Calculated properties

PBEsol gives NbMo7 (space group Im-3m) a N(E) within ~0.2 eV of EF of 0.611 states/eV per atom, an arithmetic mean of the Voigt and Reuss shear moduli of 126.7 GPa, a VRH Young's modulus of 328.3 GPa, a C11 of 489.5 GPa, a C12 of 157.5 GPa and a C44 of 105.6 GPa.

rev-vdW-DF2 predicts that Ti2ZnGa3 (space group R-3m) has a N(E) within ~0.2 eV of EF of 0.630 states/eV per atom.

PBEsol gives ordered W0.5Mo0.5Ru2Rh (space group Amm2) (in the unit cell of WMoRu4Ag2) a N(E) within ~0.2 eV of EF of 0.672 states/eV per atom.

r2SCAN predicts that rock-salt titanium carbide (+1% [111] uniaxial strain) has a N(E) within ~0.2 eV of EF of 0.130 states/eV per atom, a total energy per atom referenced to zero strain of 1.324 meV per atom and a stress along the uniaxial loading direction (positive for tension) of 4.355 GPa.

r²SCAN+SOC gives Mg6Cu2Pd (space group P-3m1) a N(E) within ~0.2 eV of EF of 0.293 states/eV per atom.

HSE06 predicts that AuAgSb4 (space group P2/m) (remark: doubtful: the k-mesh, or the interpolation on it, may be too coarse) has a N(E) within ~0.2 eV of EF of 0.383 states/eV per atom.

PBEsol predicts that AgAuTe2 (space group P3m1) has a N(E) within ~0.2 eV of EF of 0.686 states/eV per atom, an average Fermi velocity of 5.607 10⁵ m/s, an arithmetic mean of the Voigt and Reuss shear moduli of 4.73 GPa, a VRH Young's modulus of 13.80 GPa, a C11 of 53.99 GPa and a C12 of 51.27 GPa.

PBEsol predicts that MoVP (space group P-62m) (on the lattice of NbVP) has a N(E) within ~0.2 eV of EF of 0.908 states/eV per atom.

HSE06 predicts that WRuIr2 (space group P4/mmm) has a N(E) within ~0.2 eV of EF of 0.317 states/eV per atom and an average Fermi velocity of 6.973 10⁵ m/s.

HSEsol predicts that Pt3TeS3Se2 (space group P3m1) has a N(E) within ~0.2 eV of EF of 0.049 states/eV per atom.

AM05 predicts that Cu7Ge (space group Fm-3m) (+2.25% [110]/[001] shear strain) has a N(E) within ~0.2 eV of EF of 0.264 states/eV per atom, a total energy per atom referenced to zero strain of 2.076 meV per atom and a τ_shear of 2.338 GPa.

WC gives Ir4Ni (space group R-3m) a N(E) within ~0.2 eV of EF of 1.176 states/eV per atom.